Calculations on the (100) face of RhCu2In (No. 119) (film 3.9 angstroms in thickness) with PBEsol yield an electronic density of states near the Fermi level (within about 0.2 eV) of 0.589 states/eV per atom.
With AM05, we obtain for the (100) face of LaTi2Rh2 (No. 139) (film 6.4 angstroms in thickness) an electronic density of states near the Fermi level (within about 0.2 eV) of 1.423 states/eV per atom.
With PBEsol, we obtain for the (11-20) surface of Hf2PdP2 (P63/mmc) (7.8 Å film) an electronic density of states near the Fermi level (within about 0.2 eV) of 0.392 states/eV per atom.
Calculations on YTi2Al4 (No. 139) with r2SCAN yield an electronic density of states near the Fermi level (within about 0.2 eV) of 0.894 states/eV per atom.
Calculations on a thin (110)-oriented layer of Y8RuCu2 (ca. 10 Å thick, in the ordered crystal's own setting, outermost Y sites occupied by Lu) with r2SCAN yield an electronic density of states near the Fermi level (within about 0.2 eV) of 0.829 states/eV per atom, a spin polarization P close to the Fermi level of -3.52 % and a largest on-site spin moment of 0.244 μB.
Calculations on the (100) surface of Ba3Pd2Ga2 (Immm) (10.9 Å film) with HSE06 yield an electronic density of states near the Fermi level (within about 0.2 eV) of 0.540 states/eV per atom.
Calculations on Ti5WZn2 (No. 139) with BEEF-vdW yield an electronic density of states near the Fermi level (within about 0.2 eV) of 1.393 states/eV per atom.
With PBEsol, we obtain for CaVB4 (No. 191) an electronic density of states near the Fermi level (within about 0.2 eV) of 0.388 states/eV per atom, a Hill-averaged shear modulus G_H of 186.0 GPa, a polycrystalline Young's modulus (Hill) of 421.2 GPa, an elastic stiffness constant C11 of 498.2 GPa, an elastic stiffness constant C12 of 64.93 GPa and an elastic stiffness constant C13 of 59.91 GPa.
With PBEsol, we obtain for the (100) face of EuCoGe3 (No. 107) (film 6.4 angstroms in thickness) (remark: doubtful) an electronic density of states near the Fermi level (within about 0.2 eV) of 1.391 states/eV per atom and a spin polarization P close to the Fermi level of 53.31 %.
Calculations on a thin (10-10)-oriented layer of Pd2Te3 (~11 Å thick, outermost Te replaced by Se) with PBEsol yield an electronic density of states near the Fermi level (within about 0.2 eV) of 0.397 states/eV per atom.
With OFR2, we obtain for LaPdGaAl (No. 160) an electronic density of states near the Fermi level (within about 0.2 eV) of 0.641 states/eV per atom and an average v_F of 3.950 10⁵ m/s.
With LDA, we obtain for the (100) surface of Zr4Ag3 (I4/mmm) (5.0 Å film) an electronic density of states near the Fermi level (within about 0.2 eV) of 1.223 states/eV per atom.